1. hydroxylated β-Ga2O3(010) with 5.8 terminal and 5.8 bridging OH/nm², reaction (O)2GaMe* + H2O → (O)2Ga(OH)* + CH4 (co-reactant's ligand exchange; following O-H* + GaMe3 → O-GaMe2* + CH4 and then O-H* + O-GaMe2* → (O)2GaMe* + CH4; the grafted Ga is bonded to two O and two OH of the surface), 1.37 nm² simulation cell: r2SCAN+rVV10 Ga-O internuclear distance across the new bond in the optimized product structure 1.83 Å, H-O internuclear distance across the new bond in the optimized product structure 0.96 Å
2. Al2O3 (#167), cleavage along a (01-12) plane decorated with H interstitials, corundum-type structure, 8.2 H per nm² or 2 per primitive cell of the plane, neutral cell, cut between atomic planes 1.35 Å apart, with O outermost on both sides, with H in the crystal before cleaving: r²SCAN lower of the 2 different partial charges on hydrogen from Bader analysis -0.05 e, higher of the 2 distinct H Bader charges -0.04 e, minimum H-H distance 0.714 Å, out-of-plane expansion at the sheet 0.13 Å
3. excess Co atom dissolved in porous OSG (SiCOH) at two methyl groups per three Si, net charge +1, mean of the cells: DD-PBE0 on r2SCAN geometries (remark: not checked against measurements; the glass is a bond-switching model; a saddle is unconfirmed; a lower path may be missing) activation barrier for moving 10 Å from the ground-state site 0.93 eV
4. w-InN, arsenic substituting for indium: HSE06 (remark: a further charge may be stable; this method missed its lab check) most positive stable charge 2 e, lowest stable charge state 0.00 e
5. MoO2Cl2(ads) → MoO2Cl(ads) + Cl(ads) on Mo(110) at a NH precoverage of 7.1 nm⁻², periodic surface cell of 1.12 square nanometres: harmonic transition-state theory on optB88-vdW//rev-vdW-DF2 (remark: the same calculation in rev-vdW-DF2 missed its lab check on clean surfaces' barriers; the layer rearranges into a higher form than its reference, and a lower one may exist; an adsorbed state may be short-lived; it may split as it lands; the layer has a lower arrangement that the search missed; the search may have missed a lower arrangement of the layer; may be too fast, as any rise to the separated fragments isn't counted) log10 k_fwd (s⁻¹) at 200 °C 10.2, log10 k_fwd (s⁻¹) at 300 °C 10.7, log10 k_fwd (s⁻¹) at 400 °C 11.0
6. amorphous In-Ga-Zn oxide (In:Ga:Zn = 4:2:3), O atom (bonded to 1 In and 1 Ga; 2.94 Å from the defect) at an O vacancy (charge 0; the missing O was bonded to 2 In, 1 Ga and 1 Zn; nearest metals In at 1.7 Å, Zn at 1.9 Å, In at 2.5 Å, Ga at 2.6 Å and Zn at 3.5 Å): r²SCAN (remark: not checked against measurements; a learned potential made the glass; it may ionize in a larger cell; with the core hole its sign may differ) initial-state chemical shift of the O 1s binding energy from its mean in the defect-free film -0.46 eV, O 1s BE shift (initial state only, same atom, defective minus pristine) 0.09 eV
7. SrZrO3 in its perovskite form, (001) layer biaxially strained by -2%, P21/m space group: PBEsol (remark: not checked against measurements) strain energy relative to the unstrained cell 51.2 meV per formula unit, average biaxial stress (+ tensile, − compressive) -6.2 GPa
8. InGaZnO4 in a low-density amorphous state at 5.53 g/cm³, O atom (bonded to 1 In, 1 Ga and 1 Zn; to 2 In, 1 Ga and 1 Zn without the defect; 2.95 Å from the defect) at an O vacancy (charge +2; the missing O was bonded to 1 In and 2 Ga; nearest metals In at 2.3 Å, Ga at 2.5 Å, Zn at 2.9 Å, Ga at 3.1 Å and Ga at 3.5 Å): HSE06 on r2SCAN geometries (remark: such values missed their lab check; a learned potential made the glass) ¹⁷O quadrupolar coupling constant C_Q 4.21 MHz